KAgH2F4 (space group I422, no. 97) by AFQMC => cohesive energy 3.395 eV/atom
SbSeCl (space group C2/m, no. 12) by AFQMC => cohesive energy 2.847 eV/atom
zinc-blende AlP (space group F-43m) by AFQMC => cohesive energy 4.305 eV/atom; vs experiment: cohesive energy 4.26 eV per atom
CdAlSbSe (space group R3m, no. 160) by AFQMC => cohesive energy 3.073 eV/atom
LiAlO2 (space group I-42d, no. 122) by AFQMC => cohesive energy 5.683 eV/atom
perovskite KZnF3 by AFQMC => cohesive energy 3.804 eV/atom
KLi5F6 (space group C2/m, no. 12) by AFQMC => cohesive energy 4.228 eV/atom
CsAlF4 (space group P4/mmm, no. 123) by AFQMC => cohesive energy 4.948 eV/atom
CsBeAs (space group C2/m) by AFQMC => cohesive energy 2.966 eV/atom
Sr2SiGeO6 (space group Fm-3m, no. 225) by AFQMC => cohesive energy 5.644 eV/atom
PbMg2H6 (space group P4/mmm, no. 123) by AFQMC => cohesive energy 2.225 eV/atom
BeCN2 (space group I-4m2, no. 119) by AFQMC => cohesive energy 5.684 eV/atom
Li5PSe (space group P4/mmm) by AFQMC => cohesive energy 3.080 eV/atom
CsBr3 (space group R-3m) by AFQMC => cohesive energy 2.292 eV/atom
Sr2BeN2 (space group I4/mmm, no. 139) by AFQMC => cohesive energy 4.242 eV/atom
KInO2 (space group R-3m) by AFQMC => cohesive energy 4.100 eV/atom
Al4PN3 (space group Pm-3m, no. 221) by AFQMC => cohesive energy 4.631 eV/atom
Al2Se5 (space group I4/m, no. 87) by AFQMC => cohesive energy 3.542 eV/atom
H3SBr (space group R3m, no. 160) by AFQMC => cohesive energy 2.548 eV/atom
SrIn2S4 (space group I422, no. 97) by AFQMC => cohesive energy 3.935 eV/atom
BaSrBiSbO6 (space group Cm, no. 8) by AFQMC => cohesive energy 4.781 eV/atom
AsOF (space group P21, no. 4) by AFQMC => cohesive energy 3.888 eV/atom
RbCaCO3F (space group P-6m2, no. 187) by AFQMC => cohesive energy 5.349 eV/atom
Sr2TeH2 (space group I4/mmm) by AFQMC => cohesive energy 3.272 eV/atom